Computed values

Task: estimate the rSCAN result for Sn₂SiGeO₈ [Immm].
Answer: me* 0.27 m_0

Q: What does PBE+D3(BJ) give for CsRb5O6 [Imm2]?
A: The me* is 0.66 m_0.

Q: What does PBEsol give for Na3BaSr2P3 [Amm2]?
A: The me* is 0.37 m_0.

Q: What does PBE give for Al₄PAs₂Sb [Pmm2]?
A: The me* is 0.25 m_0.

Q: What does PBE+D3(BJ) give for an atomically thin sheet of Sb₂Te₃ [Pnma] (1 layer) (remark: doubtful)?
A: The me* is 0.11 m_0.

Q: What does PBEsol give for GaInO₃ [R3c]?
A: The me* is 0.18 m_0.

Q: What does r2SCAN give for Mg₃Cs₃BrCl₈ [Cm]?
A: The me* is 0.42 m_0.

Q: What does r²SCAN+D3(BJ) give for an atomically thin sheet of InS [P6₃/mmc] (2 layers)?
A: The me* is 0.23 m_0.

Q: What does AM05 give for Ga₃InAl₂As₄N₂ [Cm]?
A: The me* is 0.08 m_0.

Q: What does PBE give for Y₂AsPO₈ [I4̄m2]?
A: The me* is 0.66 m_0.

Q: What does rev-vdW-DF2 give for an atomically thin sheet of gamma-InSe (3 layers)?
A: The me* is 0.13 m_0.

Task: estimate the GLLB-SC result for an atomically thin sheet of ordered GaSe₀.₅S₀.₅ [P3m1] (1 layer).
Answer: me* 0.51 m_0